## amorphous In-Zn-O with In:Zn = 1:2, O atom (neighbours Zn at 2.01 Å (which has 4 O), Zn at 2.04 Å (5 O), Zn at 2.09 Å (4 O), In at 2.21 Å (5 O)), defect-free, quenched sample 4, 1 eV broadening, energy scale calibrated to ZnO's measured peak
r2SCAN with half a core hole results
remark: not checked against measurements; a learned potential made the glass
maximum cross-section σ_max of the 1st of 2 O K-edge absorption peaks: 0.97 Mb
maximum cross-section σ_max of O K-edge absorption peak 2 of 2: 1.34 Mb

## reaction MoO2Br2(g) + 5 Si2Cl6(g) + 2 H2(g) → MoSi2(s) + 1/2 SiBr4(g) + 15/2 SiCl4(g) + 2 H2O(g)
optB88-vdW//rev-vdW-DF2 results
remark: this method missed its lab check, putting depositions too far uphill
electronic contribution to the reaction energy: -1.82 eV
reaction free energy at 200 °C with each gas at 1 bar: -2.50 eV
reaction free energy at 300 °C with each gas at 1 bar: -2.68 eV
reaction free energy at 400 °C with each gas at 1 bar: -2.84 eV

## the second intermediate in the aqueous cleavage of the Ge-Si bond of Ge(SiH3)(OH)2-SiH3 (a cluster model of SiGe) by HF2⁻, 6 further explicit waters, etchant at 1 mol/L, associative path; at this point: with the bond broken and a new group on the center
B3LYP-D4/C-PCM results
internuclear distance of the scissile Ge–Si bond to the leaving group: 4.408 angstrom
new Ge–F bond length: 1.795 angstrom
angle subtended at the central atom by the added group and the leaving group: 130 deg

## clean β-Ga2O3(010) surface, surface Ga atom (bonded to 3 O, and to O of the adsorbate; 0.4 Å below the adsorbate-free surface's top heavy atom) beside intact adsorbed HCOOH, coverage 0.73 per nm²
r2SCAN+rVV10 results
remark: the surface is metastable, as it has a lower form; at best metastable, as a reacted form is lower; a bond of the surface opens
d_min(Ga–O): 1.77 angstrom
length of the longest gallium–oxygen bond: 1.94 angstrom
gallium–oxygen bond distance to the adsorbate: 1.86 angstrom

## isolated Hf adatom on an unsupported 1T-SnS2 monolayer
r2SCAN+rVV10+SOC results
remark: depends on the cell's size; at one charge the adatom has sunk in, nearly as a split interstitial; the same atoms are lower as another defect; such values missed their lab check
(0/1−) acceptor level above the valence band: 2.23 eV
(0/1−) acceptor level below the conduction band: -0.27 eV
(0/-1) charge transition level relative to the vacuum level: -4.88 eV

## amorphous HfO2/amorphous In2O3 heterostructure, In atom (bonded to 5 O at 2.08 to 2.19 Å; 2.7 Å from the defect's centre; 3.5 Å into the amorphous In2O3 from the interface) at interstitial H (charge +1; 2.1 Å into the amorphous In2O3 from the interface) in a stack
r2SCAN ΔSCF on HSE06 geometries results
remark: atoms' shifts narrowly missed their lab check; one small model of the interface
ΔEB(In 3d) referenced to the average line position inside the a-In2O3 layer without the defect: 0.33 eV

## reaction Ir(cod)(Cp)* → Ir(cyclo[CCHCHCHCH])(cod)* + H* on Ir(211) precovered with 5.5 H per nm², 1.82 nm² cell, cod: 1,5-cyclooctadiene
harmonic transition-state theory on r2SCAN+rVV10//rev-vdW-DF2 results
remark: the same calculation in rev-vdW-DF2 missed its lab check on clean surfaces' barriers; an adsorbate's ring lies on the surface, and has nearly left its metal; the barrier may be far too high, as the path may not begin at the reactant's lowest pose; may be too fast, as any rise to the separated fragments isn't counted
log10(kf/s⁻¹) at 200 °C: 10.0
log10(kf/s⁻¹) at 300 °C: 10.4
log10(kf/s⁻¹) at 400 °C: 10.8

## aqueous species Ce(C6H5O3)(H2O)6²⁺, dodecahedral, doublet, ligand bound by 1 carbonyl O and 1 phenolic O; ligand, in any protonation state: maltolate
B3LYP-D4/C-PCM with no outer waters results
largest harmonic vibrational wave number ν̃: 3839 cm^-1

## BN [F-43m], Be on B's site next to C on N's site, charge -1, spin 1/2, about C3v symmetry, nucleus: B with 1 C at 1.55 Å and 3 N at 1.57 to 1.59 Å, 1.55 Å from the atom with the most spin, mean of 3 alike
r2SCAN on HSE06 geometries results
remark: in a test radical the isotropic part was over 25% off the all-electron value
isotropic hyperfine parameter a for ¹¹B: -17.4 MHz
¹¹B anisotropic hyperfine constant b (A∥ = a + 2b): 2.99 MHz

## ZrO2(-111) (monoclinic, clean surface), surface O atom (bonded to 2 Zr, and to Si of the adsorbate; 0.1 Å above the adsorbate-free surface's top heavy atom) beside reacted SiMeCl3 (split into CH3Cl2Si (on O and Zr) and Cl (on Zr)), coverage 0.75 per nm²
r2SCAN+rVV10 results
remark: other products may be lower
d_min(O–Zr): 2.21 angstrom
length of the longest oxygen–zirconium bond: 2.29 angstrom
oxygen–silicon bond distance to the adsorbate: 1.60 angstrom

## W2C [P-31m, #162], bismuth dopant on a tungsten site
RPBE on r2SCAN geometries results
remark: not checked against measurements
dissolution energy of Bi with elemental bulk Bi and W as reference states: 5.51 eV

## decomposition of surface-bound SiH(CH3)3 to surface-bound Si(CH3)3 and H on Mo(110) with 7.1 coadsorbed CH3 per nm², 1.12 nm² cell
RPBE//rev-vdW-DF2 results
remark: the clean surface's value is doubtful
change in transition-state energy from the clean surface, with both energies relative to the gas: 0.96 eV